Simulation summary

Calculations on the (10$\bar{1}$0) surface plane of K$_2$AgNiBr$_6$ (potassium silver nickel bromide) (R$\bar{3}$) (d$_{slab}$ = 6.3 Å) with GGA-PBEsol yield a surface energy per unit area of 0.18 J/m^2. With PET-MAD-S 1.6 (machine-learned potential), we obtain for LaPtGe2 (P21/m) an average volume per atom of 21.2 Å^3/atom.